## TiSn3S2Se4Te2 (space group No. 156), at the lattice parameters of TiMo3S2Se4Te2
rev-vdW-DF2 results
density of states within about 0.4 eV of the Fermi energy: 0.655 states/eV per atom

## Mg4Pd2GaAl (space group P-62m)
r2SCAN results
remark: doubtful: the k-mesh, or the interpolation on it, may be too coarse
density of states within about 0.4 eV of the Fermi energy: 0.270 states/eV per atom

## ZrIrAs (space group P42/mmc)
optB88-vdW results
density of states within about 0.4 eV of the Fermi energy: 0.631 states/eV per atom

## V3WTi2C6 (space group No. 164)
HSE06 results
density of states within about 0.4 eV of the Fermi energy: 0.321 states/eV per atom